First-principles data

Compound	Symmetry	System	Theory	Remark	Result	experiment
cubic Tl2Pt2O7	Fd-3m	cadmium atom occupying a thallium lattice site (Cd_Tl), 1 in 8	MACE-MPA-0 (machine-learned potential)	-	substitution energy -0.7 eV	-
hexagonal Hf4GaC2Se	P-6m2	-	r²SCAN+D3(BJ)-ATM	-	near-Fermi-level density of states (DOS, window half-width ≈ 0.4 eV) 0.232 states/eV per atom	-
Cu2MoSe4	-	two-dimensional crystal	r2SCAN meta-GGA	-	calculated width of the largest electronic gap close to EF 1.079 eV; calculated energy of the lowest unoccupied state relative to the highest occupied state 1.079 eV	-
cubic MgZrPtPd	F-43m	-	PET-OMAD-S (machine-learned potential)	without LO-TO splitting	highest optical phonon frequency at Γ 268 cm⁻¹	-
CoPt2Ni2Si4	P3m1	(11-20) surface, 7.8 Å film	HSE06 hybrid DFT	-	vacuum work function 4.9 eV	-
triclinic arsenic(III) telluride	P-1	bismuth atom occupying an arsenic lattice site (Bi_As) (3-fold site), 1 in 20	HSE06+D3(BJ)	doubtful: it includes the strain energy of another functional's geometry	substitution energy -0.5 eV	-
tetragonal TaPt(1 1 0) surface	P4/mmm	17.8 Å film	HSE06 hybrid DFT	doubtful: it includes the strain energy of another functional's geometry	E_surf 2.8 J/m^2	-
wurtz-kesterite Ag2ZnSiS4	-	-	DD-PBE0	-	calculated width of the largest electronic gap close to EF 3.040 eV; calculated energy of the lowest unoccupied state relative to the highest occupied state 3.040 eV	band gap = 3.28 eV (monoclinic, direct)
monoclinic Li3OsO4(0 1 0) surface	C2/m	4.3 Å film	r²SCAN+D3(BJ)	not the ground state; doubtful: it includes the strain energy of another functional's geometry	E_surf 1.8 J/m^2	-
orthorhombic MgScPt(0 0 1) surface	Pnma	8.3 Å film	HISS	-	vacuum work function 3.4 eV	-
monoclinic V2MnBr6	C2/m	-	r2SCAN meta-GGA	not the ground state	magnetization M 1.2 μB/atom	-
Rh2As2TeSe	P21	-	r²SCAN+D3(BJ)+SOC	-	CBM effective mass 0.39 m_0	-
Cu2ZrSTe2	P-1	neutral Te vacancy (4-fold site), 24-atom cell	DFT (PBEsol)	doubtful: the moment doesn't fit the electron count, so bands are partly filled on this k-mesh	calculated energy of the lowest unoccupied state relative to the highest occupied state 0.000 eV	-
Ba4Ca5Se3Te6	C2	-	HSE06 hybrid DFT	-	mean atomic volume 35 A^3/atom	-
trigonal Zr8Ga4CN3	P-3m1	neutral nitrogen monovacancy (V_N) (site 1 of 2), 48-atom cell	HSE06 hybrid DFT	-	near-Fermi-level density of states (DOS, window half-width ≈ 0.4 eV) 0.326 states/eV per atom	-
rhombohedral SnHgS2(11-20) surface	R-3m	7.3 Å film	rMS-RPBEl	-	E_vac − E_VBM 5.5 eV	-
MgFe6P4	P-6m2	Zn substituting for Fe (11-fold site), 16.7% Zn	r2SCAN meta-GGA	doubtful	a 6.686 Å; unit-cell parameter c 3.385 Å; ⟨d⟩ from the doped site to its 11 NNs 2.561 Å; ΔV/V (per-atom volumes) 8.146 %	-
tetragonal CaLa2CoBi	P4/mmm	-	HSE12	-	near-Fermi-level density of states (DOS, window half-width ≈ 0.4 eV) 0.411 states/eV per atom	-
orthorhombic Ag2SnSSe2(0 1 0) surface	Cmc21	3.6 Å film	DFT-LDA	-	E_vac − E_VBM 5.5 eV	-
orthorhombic Zr3Ti3Au2	Pmm2	-	WC	-	near-Fermi-level density of states (DOS, window half-width ≈ 0.4 eV) 1.121 states/eV per atom	-
monoclinic TaIrO4	C2/m	-	r²SCAN+D3(BJ)-ATM	-	mean atomic volume 13 A^3/atom	-
tetragonal FeIr4ZnGa2	P4/mmm	neutral nitrogen interstitial (N_i), 32-atom cell	r²SCAN+rVV10	-	near-Fermi-level density of states (DOS, window half-width ≈ 0.4 eV) 0.247 states/eV per atom; spin polarisation near the Fermi level 13.27 %; total spin moment per cell 16.46 μB; max. atomic spin moment ms 3.410 μB	-
tetragonal Ag3Cu2	P4mm	palladium atom occupying a copper lattice site (Pd_Cu) (site 4 of 4), 1 in 16	PET-OMAD-S (machine-learned potential)	-	substitution energy -0.4 eV	-
VTiTaC3	P3m1	neutral Ti vacancy, 24-atom cell, from the pure elements	HSE06 hybrid DFT	doubtful: it includes the strain energy of another functional's geometry	formation energy 7.3 eV	-
monoclinic Ti4InN	P21/m	lead atom occupying an indium lattice site (Pb_In), 1 in 4	PET-OMat-S (machine-learned potential)	-	substitution energy 0.5 eV	-
Ag6AsPSe8	Pm	-	r2SCAN meta-GGA	-	mean atomic volume 25 A^3/atom	-
trigonal In3GaAs4	P3m1	neutral indium on the arsenic site (In_As) (site 1 of 4), 32-atom cell	r2SCAN meta-GGA	-	mean outward displacement of first-shell atoms from the defect site 0.123 Å; largest displacement of a host atom 0.158 Å	-
orthorhombic Au3Sn2	Fdd2	-	r2SCAN meta-GGA	-	mean atomic volume 21 A^3/atom	-
In3PAs2	Imm2	-	SevenNet-0 (machine-learned potential)	-	lowest optical phonon frequency at Γ (imaginary shown as negative) 57.18 cm⁻¹	-
Rb2NbO3F	-	(100) slab, about 10 Å thick, with Na for the outermost Rb	HSEsol	-	calculated Eg^dir 2.983 eV	-
tetragonal Cu5Al11	P4mm	-	TASK	-	near-Fermi-level density of states (DOS, window half-width ≈ 0.4 eV) 0.314 states/eV per atom	-
orthorhombic Sr5Au2Ga	Fmmm	-	r²SCAN-L	-	near-Fermi-level density of states (DOS, window half-width ≈ 0.4 eV) 0.776 states/eV per atom	-